Computed values

At the r2SCAN+D3(BJ)-ATM level, K2 S4 Sr1 Zn2 (C2/m, #12) shows an enthalpy of formation of -1.51 eV atom⁻¹.

According to HSE06, Cd1 Cu2 Pt4 Sc8 Zn1 (P2/m, #10) has a computed E_gap of 0.00 eV.

According to r2SCAN, a neutral Se vacancy (site 2 of 3) in HgZn5S3Se3 (Pm) (24-atom cell) has a mean radial displacement of the defect's first coordination shell (positive outward) of -0.244 Å and a maximum atomic displacement in the host lattice of 0.676 Å.

At the MACE-MPA-0 (machine-learned potential) level, Cd1 Li2 S3 Si1 Te1 (Cm, #8) shows an average volume per atom of 23.3 A^3/atom.

According to HSE06, Hf2MoPtSi2 (Pmn21) has a D(E) averaged from about 0.4 eV below to about 0.4 eV above E_F of 0.395 states/eV per atom.

According to PBEsol, a (010) slab of Bi4 Se1 Te5 (C2/m, #12) (8.7 Å film) has a surface energy σ of 0.33 J/m2.

According to SevenNet-l3i5 (machine-learned potential), a (001) slab of Cd1 Pb2 S3 (Immm, #71) (6.1 Å film) has a surface energy σ of 0.44 J/m2.

According to HSE06, In_Ag^{0} (11-fold site) in Ag3 In2 La1 (P63/mmc, #194) (36-atom cell, from the pure elements) (remark: doubtful: it includes the strain energy of another functional's geometry) has a formation energy of 0.11 eV.

At the r2SCAN level, a (100) slab of Li1 Na2 P1 Se4 (I-4, #82) (10.7 Å film) shows an ionisation energy of 5.74 eV.

According to r2SCAN, a (001) slab of N1 Ta3 Zn2 (P4132, #213) (5.2 Å film) has an average nearest-neighbor distance of 2.216 Å, a height difference between the highest and lowest nuclei in the film of 4.441 Å and a min. internuclear distance of 1.971 Å.

According to HISS+SOC, a (110) slab of Cr1 Ta3 (P4/mmm, #123) (4.5 Å film) has a computed E_gap of 0.00 eV.

According to HSE12s, a neutral Al vacancy in ScAl2 (Cmmm) (72-atom cell) has a D(E) averaged from about 0.4 eV below to about 0.4 eV above E_F of 0.342 states/eV per atom.

According to PBEsol, B4 Fe1 Ta1 (P6/mmm, #191) has an average volume per atom of 8.0 A^3/atom.

At the LDA level, V_As^{0} (site 3 of 5) in As5 Ga2 In4 P1 (Pm, #6) (24-atom cell) shows a computed gap between the highest occupied and lowest unoccupied levels of 0.000 eV.

According to HSE06+D3, a sheet of TiSnPt2Se8 (Cm) (3 layers) has an average nearest-neighbor distance of 2.521 Å, an out-of-plane distance between the outermost atoms of 15.53 Å and an average layer-to-layer distance of 6.185 Å.

According to PBEsol, As3 Bi5 Se12 (Pm, #6) (remark: doubtful: it relaxed to a cell whose proportions differ from the given one's by over 8%) has a hole effective mass m_h* harmonically averaged over directions of 0.794 m_e and a ΔE_mix vs. Pnma Bi2Se3 and Pnma As2Se3 of 29.03 meV/atom.

According to r2SCAN, a (11-20) slab of Ba1 Bi1 Li1 (P63/mmc, #194) (12.4 Å film) has a surface energy σ of 0.66 J/m2.

At the HISS level, a (100) slab of Ag8 Al1 (I4/mmm, #139) (17.1 Å film) (remark: doubtful) shows a D(E) averaged from about 0.2 eV below to about 0.2 eV above E_F of 0.221 states/eV per atom.

According to HSE06, Al_Ti^{0} in Al4 Sc1 Ti2 (I4/mmm, #139) (28-atom cell, from the pure elements) (remark: doubtful: it includes the strain energy of another functional's geometry) has a formation energy of 0.44 eV.

At the r2SCAN level, the (010) surface of Y4ZnGa3 (Imm2) (10.7 Å film) shows a D(E) averaged from about 0.2 eV below to about 0.2 eV above E_F of 0.944 states/eV per atom.

At the HSE06 level, Cu substituting for Cd in TlCdZrF7 (Cmcm) (1 in 4) shows a lattice parameter along the a axis of 6.775 Å, a cell parameter along the b axis of 11.30 Å, a c of 8.371 Å, a mean distance between the dopant and its 7 nearest neighbours of 2.170 Å and a ΔV/V (per-atom volumes) of -2.788 %.

At the PBEsol level, a (001) slab of Ag1 Au1 (Pmma, #51) (15.0 Å film) (remark: doubtful) shows a D(E) averaged from about 0.2 eV below to about 0.2 eV above E_F of 0.283 states/eV per atom.

At the LMBJ level, a neutral O interstitial in MgHg2Zn2S5 (R3m) (30-atom cell) shows a computed largest energy gap near the Fermi level of 1.926 eV and a computed gap between the highest occupied and lowest unoccupied levels of 1.926 eV.

According to HSE06, a (001) slab of Rh1 V4 (C2/m, #12) (15.7 Å film) (remark: doubtful: it includes the strain energy of another functional's geometry) has a surface energy σ of 3.05 J/m2.